Computed values

According to DFT (PBEsol), the band of the Si-O stretch of O bonded to Hf and Si (one mode per cell) at the reacting site after the step Hf-O-H* + Ti(OMe)4 → Hf-O-Ti(OMe)3* + MeOH (earlier: HfCl4 binds at O-H and loses Cl as HCl, then H2O replaces the grafted group's Cl with OH, releasing HCl (three times)) on α-cristobalite SiO2(101) with 4.9 single silanols per nm² (1.6 nm² cell) (remark: not checked against measurements; the product may have lower forms) has an IIR per cell (E ⊥ surface) of 250 km/mol.